Calculated properties

formula & symmetry & case & method & remark & result \\
\hline
Ag8GaAl2 intermetallic & C2/m & (100) face & r2SCAN & - & surface energy γ 1.0 J m⁻² \\
Sc7Ni3 & P63mc & - & r2SCAN & - & cell volume per atom 20 Å^3/atom \\
CoFe4SiB2 & I4/mcm & - & r2SCAN & - & cell volume per atom 10 Å^3/atom \\
HfTeSe4 & P2/m & - & the study of doping limits (r2SCAN+rVV10, against HSE06's band edges) & - & p-type Fermi-level pinning energy above the valence-band maximum -0.26 eV \\
gallium tin oxide GaSnO2 & R-3m & - & r2SCAN & metallic, and in good metals electrons carry most of the heat & electronic heat conductivity λe at 300 K by the Wiedemann–Franz–Lorenz law 94.00 W/m-K; average sound velocity vm 3.22 km/s; maximum sound velocity over all directions 7.35 km/s; minimum sound velocity over all directions 2.15 km/s; characteristic acoustic impedance of the polycrystalline material 39.6 MRayl; κ_min (Cahill, 300 K) 1.01 W/m-K \\
gold titanium telluride Au3TiTe4 & P-43m & point defect V(Au)^× & r2SCAN+rVV10 & - & vacancy-induced change in total magnetic moment 0.00 Bohr magnetons \\
lithium chromium titanium nitride LiCrTi2N4 & Imma & - & PBEsol & - & volumetric mass density 4.97 g/cm^3; decomposition energy ΔEd (compound minus competing phases) 70 meV atom⁻¹; DOS at the Fermi level 0.18 per eV per atom \\
copper cadmium aluminum selenide CuCd2AlSe4 & I-42m & - & r2SCAN+rVV10 & - & E_form -0.7 eV atom⁻¹ \\
Lu7Y8VO32 & Cm & - & r2SCAN & the magnetic order is undecided & net spin moment 0.0 μB per atom \\
hafnium nickel arsenide Hf3Ni4As4 & Immm & - & r2SCAN+rVV10 & - & net spin moment 0.0 μB per atom \\
platinum zinc germanide PtZnGe & F-43m & - & r2SCAN & - & shear modulus μ 16 GPa; Young's modulus 47 GPa \\
CdBeGe2P4 & I-4 & - & the study of doping limits (r2SCAN+rVV10, against HSE06's band edges) & - & n-type pinning energy below the CBM 0.22 eV; p-type Fermi-level pinning energy above the valence-band maximum 0.29 eV \\